Formula	Symmetry	Method	Alloy formation enthalpy from the I-4 parent compounds GaAl4As5 and GaAl4P5 [meV/atom]
GaAl4As2P3	P1	GFN1-xTB (tight binding)	-27.84